Calculated properties

[r²SCAN] monoclinic HfO2 (space group P21/c), Zr on Hf's site next to interstitial N, charge +1: QTAIM charge of a single O atom 3.7 Å away from the defect centre = -1.34 e, QTAIM charge of a single O atom 5.3 Å away from the defect centre = -1.34 e